Simulation summary

Formula, Symmetry, Theory, Shear modulus [GPa], Young's modulus [GPa]
CuFeSc2O5, Pna21, r2SCAN+U, 68, 177